When the product complex of the gas-phase reaction Si(CH3)2(N(CH3)2)2 + Si(OH)(NH2)3 → Si(CH3)2(N(CH3)2)(OSi(NH2)3) + HN(CH3)2 (singlet; second reactant: a molecular model of a silanol on nitride; surface modeled: silicon nitride) is calculated with PBE0-D3(BJ)//ωB97X-D3(BJ) (remark: not checked against measurements), the relative enthalpy ΔH at 298 K (isolated reactants taken as zero) is -99.1 kJ mol⁻¹.